{"compound": "CoCl adsorbed on Al/Co-terminated CoAl(110) precovered with 5.5 C2H5 per nm²", "system": "0.91 nm² cell", "method": "rev-vdW-DF2", "remark": "the program warned about an electronic state; the search may have missed a lower arrangement of the layer", "nearest surface Al distance from adsorbate Co [Å]": 2.29, "minimum Co(ads)-Co(surf) bond distance [Å]": 2.50, "nearest surface Co distance from adsorbate Cl [Å]": 2.36, "internal Co-Cl bond length of the adsorbate [Å]": 2.18}